crystal, symmetry, case, theory, result
α-ZrI2, P21/m, "sheet, 2 layers", DFT (LDA), electron affinity (EA) 3.88 eV
MoSi₂Ti₅, P-4m2, -, DFT-PBEsol, average volume per atom 14.8 A^3/atom
KBiSSe, R3m, "(11-20) surface, 6.2 Å film", HSE12s, electron affinity (EA) 3.21 eV
Zn2AlTe4, P-42m, "Cd substituting for Al, 1 in 4", DFT (LDA), DOS within ~0.4 eV of E_F 0.600 states/eV per atom
MgPb₃Sn₂Te₆, P-1, "neutral vacant Te site (VTe) (next to 2 Mg, 3 Pb and 1 Sn), 36-atom cell", DD-r2SCANH+SOC, calculated largest gap near E_F 0.585 eV; calculated electronic gap between occupied and empty levels 0.585 eV
Mg5In, R32, -, DFT-r2SCAN, lattice constant a 5.501 Å; lattice parameter c 15.45 Å; density ρ 2.909 g/cm³; average nearest-neighbor distance 3.155 Å; minimum distance between any two atoms 3.154 Å
(11-20) Al₄AsGaSb₄ surface, R3m, 6.4 Å film, HISS, electron affinity (EA) 4.73 eV
(100) CrB-type BV surface, -, 9.0 Å film, SCAN+rVV10, DOS within ~0.2 eV of E_F 0.607 states/eV per atom